Computed values

## ZnAu4 (I4/mmm)
PBEsol results
density of states within about 0.2 eV of the Fermi level: 0.271 states/eV per atom
Drude plasma energy (mean over directions): 8.297 eV
Drude plasma energy (in the basal plane): 8.372 eV
Drude plasma energy (along c): 8.146 eV
resistivity times mean free path, ρλ (mean over directions): 8.851 10⁻¹⁶ Ω m²
resistivity times mean free path, ρλ (in the basal plane): 8.475 10⁻¹⁶ Ω m²

## MoTiSi3C5 (P3m1), +2% biaxial strain parallel to (0001)
PBEsol results
density of states within about 0.2 eV of the Fermi level: 0.340 states/eV per atom
energy relative to the unstrained cell: 11.89 meV/atom
mean in-plane stress, positive in tension: 8.207 GPa